{"formula": "Bi4In4Se8TeS3", "sg": "#6", "xc": "rev-vdW-DF2", "ΔE_f [eV atom⁻¹]": -0.43}
{"formula": "Hf8CoPd3", "sg": "#123", "xc": "r²SCAN", "remark": "doubtful: it includes the strain energy of another functional's geometry", "ΔE_f [eV atom⁻¹]": -0.43}
{"formula": "NbGeW2Si2", "sg": "#38", "xc": "GGA-PBEsol", "ΔE_f [eV atom⁻¹]": 0.03}
{"formula": "In7P4As3", "sg": "#160", "case": "R3m site ordering, fraction of unlike pairs = 43%", "xc": "r2SCAN+rVV10", "remark": "doubtful: it includes the strain energy of another functional's geometry", "ΔE_f [eV atom⁻¹]": -0.35}
{"formula": "GePb5C5Sn", "sg": "#25", "xc": "SevenNet-l3i5 (machine-learned potential)", "ΔE_f [eV atom⁻¹]": 1.18}
{"formula": "Mn5Mo2", "sg": "#139", "xc": "r²SCAN", "remark": "doubtful", "ΔE_f [eV atom⁻¹]": 0.23}
{"formula": "Ca2Au4AgSn3", "sg": "#115", "xc": "r²SCAN", "ΔE_f [eV atom⁻¹]": -0.48}
{"formula": "Zr3TiS", "sg": "#221", "xc": "GGA-PBEsol", "ΔE_f [eV atom⁻¹]": -0.42}
{"formula": "LaGaAsBi", "sg": "C2221", "xc": "revTPSS", "remark": "doubtful: it includes the strain energy of another functional's geometry", "ΔE_f [eV atom⁻¹]": -0.75}
{"formula": "Ru4AgPt3Al8", "sg": "I4/mmm", "xc": "r2SCAN-L", "remark": "doubtful: it includes the strain energy of another functional's geometry", "ΔE_f [eV atom⁻¹]": -0.77}
{"formula": "Cd4AgAl3", "sg": "P4/mmm", "xc": "r2SCAN+SOC", "ΔE_f [eV atom⁻¹]": 0.13}
{"formula": "PdAu5Zn4", "sg": "Cmmm", "xc": "PET-OMat-S (machine-learned potential)", "ΔE_f [eV atom⁻¹]": -0.27}